Computed values

crystal  case  method  median free path (heat carriers) [nm]  median speed (heat carriers) [km/s]  median lifetime (heat carriers) [ps]
orthorhombic SmF₃  T/K = 300  r²SCAN  21  2.7  7.0